{"compound": "Ti₄MoIr₅", "space_group": "P4/mmm", "method": "r²SCAN", "ρλ along the worst axis [×10⁻¹⁶ Ω m²]": 11.4}
{"compound": "Zr₂Ti₃In₃", "space_group": "Immm", "method": "r²SCAN", "N_4d(EF) of Zr in states/(eV·Zr atom)": 0.88, "N_3d(EF) of Ti in states/(eV·Ti atom)": 0.71, "N_5s(EF) of In in states/(eV·In atom)": 0.013, "N_5p(EF) of In in states/(eV·In atom)": 0.14}